Computed values

| crystal | system | method | remark | bond length O-H [Å] | bond length O-C [Å] | hydrogen-bond length from H to its acceptor (donated to O) [Å] | height above the adsorbate-free surface's top heavy atom [Å] |
|---|---|---|---|---|---|---|---|
| amorphous SiO2 with 4.1 Si-CH3 groups/nm² | O atom (in a molecule with no bond to the surface; bonded to H and C; donating an H bond to O) of intact adsorbed CF3COOH, coverage 0.69 per nm² | r2SCAN+rVV10 | one small patch, and a learned potential made the glass | 0.99 | 1.32 | 1.75 | -0.8 |